Calculated properties

Im-3m V(110) on I41/amd TiO2(112) by r2SCAN+rVV10 (remark: this method failed a lab check: work of separation) -> interfacial work of separation 2.97 J/m2
Fm-3m ZrO2(111) on F-43m GaN(110) by r2SCAN+rVV10 -> interfacial work of separation 1.96 J/m2, smallest cross-interface atomic separation 1.87 Å, interfacial dipole -0.18 eV
Fd$\bar{3}$m HfMo$_2$(111)/Pm$\bar{3}$m YbHg(111) junction by r2SCAN+rVV10 -> interfacial work of separation 3.44 J/m2, smallest cross-interface atomic separation 2.99 Å, junction contact potential 2.27 eV
P42/m La2Pd2O5(100) on Pnnm OsSb2(010) by r2SCAN+rVV10 -> interfacial work of separation 0.82 J/m2, smallest cross-interface atomic separation 1.99 Å, interfacial dipole -1.54 eV
C2/m Al2O3(100) on P63/mmc WSe2(0001) by r2SCAN+rVV10 -> interfacial work of separation 0.38 J/m2, smallest cross-interface atomic separation 3.18 Å, interfacial dipole 0.12 eV
Ni(111)/BN(110) (zinc blende structure) interface by r2SCAN+rVV10 (remark: this method failed its lab check) -> interfacial work of separation 2.10 J/m2, effective work of adhesion min(W$_{sep}$, 2γ_metal) 2.10 J/m2, θ$_c$ 99 degrees [observed: Ni on BN (cubic): work of adhesion = 0.465 J/m² (polycrystal, liquid metal, high pressure high temperature contact, from solidified droplets, wetting angle)]
Pm$\bar{3}$m CoAl(110)/Fd$\bar{3}$m Si(110) junction by r2SCAN+rVV10 (remark: this method failed a lab check: work of separation) -> interfacial work of separation 3.10 J/m2
Pm$\bar{3}$m LaAlO$_3$(110)/F$\bar{4}$3m InAs(110) junction by r2SCAN+rVV10 -> interfacial work of separation 0.53 J/m2, smallest cross-interface atomic separation 2.15 Å, interfacial dipole -0.35 eV
Pm$\bar{3}$m RuAl(111)/R$\bar{3}$m Bi$_2$Te$_3$(0001) junction by r2SCAN+rVV10 (remark: this method failed a lab check: work of separation) -> interfacial work of separation 2.63 J/m2
P$\bar{6}$m2 WC(11$\bar{2}$0)/P2/c Lu$_2$WO$_6$(100) junction by r2SCAN+rVV10 (remark: this method failed a lab check: work of separation) -> interfacial work of separation 2.29 J/m2
Fm$\bar{3}$m BaF$_2$(110)/C2/m AlNbO$_4$(110) junction by r2SCAN+rVV10 -> interfacial work of separation 1.00 J/m2, smallest cross-interface atomic separation 1.82 Å, interfacial dipole -2.44 eV
Cmc21 K2Se3(110) on R-3m Bi2Te3(0001) by r2SCAN+rVV10 -> interfacial work of separation 0.22 J/m2, smallest cross-interface atomic separation 3.43 Å, interfacial dipole -0.46 eV
Ni(111) on LiYF4(112) (scheelite structure) by r2SCAN+rVV10 (remark: this method failed a lab check: a work of adhesion's change between two substrates) -> interfacial work of separation 0.60 J/m2, effective work of adhesion min(W$_{sep}$, 2γ_metal) 0.60 J/m2, θ$_c$ 139 degrees
Pnma CuSbS$_2$(100)/R$\bar{3}$m RbDyO$_2$(10$\bar{1}$4) junction by r2SCAN+rVV10 -> interfacial work of separation 0.61 J/m2, smallest cross-interface atomic separation 1.99 Å, interfacial dipole 1.98 eV
Im$\bar{3}$m Li(110)/P3$_1$21 BeF$_2$(10$\bar{1}$0) junction by r2SCAN+rVV10 (remark: this method failed a lab check: work of separation) -> interfacial work of separation 0.81 J/m2
Fm$\bar{3}$m GeTe(100)/I4mm Pb$_2$ZrTiO$_6$(110) [perovskite (100)] junction by r2SCAN+rVV10 -> interfacial work of separation 0.84 J/m2, smallest cross-interface atomic separation 1.98 Å, interfacial dipole 1.07 eV
Pm$\bar{3}$n Mo$_3$Ga(100)/P2$_1$3 CoSi(100) junction by r2SCAN+rVV10 -> interfacial work of separation 3.70 J/m2, smallest cross-interface atomic separation 2.29 Å, junction contact potential -0.44 eV
Rh(111)/Hf-terminated SrHfO$_3$(010) (orthorhombic perovskite type) interface by r2SCAN+rVV10 (remark: this method failed a lab check: a work of adhesion's change between two substrates) -> interfacial work of separation 1.66 J/m2, effective work of adhesion min(W$_{sep}$, 2γ_metal) 1.66 J/m2, θ$_c$ 112 degrees
R$\bar{3}$c LaAlO$_3$(11$\bar{2}$0)/Fm$\bar{3}$m PbSe(110) junction by r2SCAN+rVV10 -> interfacial work of separation 0.61 J/m2, smallest cross-interface atomic separation 2.48 Å, interfacial dipole 0.26 eV
Pm$\bar{3}$m PrMg(100)/I4mm BaSrTi$_2$O$_6$(110) [perovskite (100)] junction by r2SCAN+rVV10 (remark: this method failed a lab check: work of separation) -> interfacial work of separation 3.42 J/m2
Pm$\bar{3}$m ScPt$_3$(100)/P6$_3$mc BeO(10$\bar{1}$0) junction by r2SCAN+rVV10 (remark: this method failed a lab check: work of separation) -> interfacial work of separation 1.44 J/m2
Fm$\bar{3}$m NiO(100)/P$\bar{4}$m2 InGaP$_2$(001) [zincblende (100)] junction by r2SCAN+rVV10 -> interfacial work of separation 1.12 J/m2, smallest cross-interface atomic separation 1.94 Å, interfacial dipole -0.65 eV
Im$\bar{3}$m Na(100)/I$\bar{4}$2m V$_3$S(110) junction by r2SCAN+rVV10 -> interfacial work of separation 0.96 J/m2, smallest cross-interface atomic separation 2.70 Å, junction contact potential -0.89 eV
I4/mmm Ba$_3$In$_2$O$_6$(001)/Fddd SrN$_6$(001) junction by r2SCAN+rVV10 -> interfacial work of separation 0.39 J/m2, smallest cross-interface atomic separation 2.54 Å, interfacial dipole -1.33 eV
P$\bar{4}$m2 InGaSb$_2$(100) [zincblende (110)]/I$\bar{4}$2d ZnGeAs$_2$(110) junction by r2SCAN+rVV10 -> interfacial work of separation 0.85 J/m2, smallest cross-interface atomic separation 2.42 Å, interfacial dipole -0.35 eV
Cmcm BaPdS2(110) on P63/mmc WS2(0001) by r2SCAN+rVV10 -> interfacial work of separation 0.38 J/m2, smallest cross-interface atomic separation 3.32 Å, interfacial dipole -0.82 eV
P6/mmm TiB$_2$(0001)/Fd$\bar{3}$m MgSc$_2$S$_4$(100) junction by r2SCAN+rVV10 (remark: this method failed a lab check: work of separation) -> interfacial work of separation 2.34 J/m2
Pnma BaBr$_2$(100)/R$\bar{3}$c Ba$_3$W$_2$O$_9$(01$\bar{1}$2) junction by r2SCAN+rVV10 -> interfacial work of separation 0.39 J/m2, smallest cross-interface atomic separation 2.62 Å, interfacial dipole 0.76 eV
I4/mcm SrS$_2$(001)/F$\bar{4}$3m CdSe(100) junction by r2SCAN+rVV10 -> interfacial work of separation 1.52 J/m2, smallest cross-interface atomic separation 2.52 Å, interfacial dipole 0.32 eV
P6$_3$/mmc Ru(0001)/I$\bar{4}$2d ZnSnAs$_2$(110) junction by r2SCAN+rVV10 (remark: this method failed a lab check: work of separation) -> interfacial work of separation 2.73 J/m2
I4/mcm Co$_2$B(110)/Fm$\bar{3}$m LuN(100) junction by r2SCAN+rVV10 (remark: this method failed a lab check: work of separation) -> interfacial work of separation 2.62 J/m2
Pnma NaMgF$_3$(001)/F$\bar{4}$3m LuNiSb(110) junction by r2SCAN+rVV10 -> interfacial work of separation 0.94 J/m2, smallest cross-interface atomic separation 2.15 Å, interfacial dipole -0.98 eV